Y on the Hf sublattice at the 180° domain boundary on (010) in polar orthorhombic HfO<sub>2</sub> (Pca2_1, No. 29), tetragonal pattern retained, polar layers in registry, -2% biaxial strain perpendicular to the polar axis, charge state -1, defect at fractional (0, 0, 0) of the non-polar parent, 52 Å² of wall area per defect / r2SCAN+rVV10 (remark: not checked against measurements; uncorrected for its images' field, which can attract the wall) / abs(E<sub>domain</sub> 1 − E<sub>domain</sub> 2) of the defect: 0.000 eV